DFT results

HSE06 (relaxed in HSE06) predicts that interstitial oxygen in amorphous InGaZnO4 quenched at 3 K/ps (at a site where it rests at charge 0 as a peroxide ion, with O bonded to In at 2.19 Å, In at 2.22 Å, Zn at 2.26 Å, and O bonded to Ga at 2.10 Å, Zn at 2.11 Å) (remark: a learned potential made the glass; not checked against measurements, and a related check on crystals missed; one site in one model) has a (-/0) defect level below the bottom of the conduction band of 1.05 eV and a (-/0) defect level above the top of the valence band of 1.73 eV.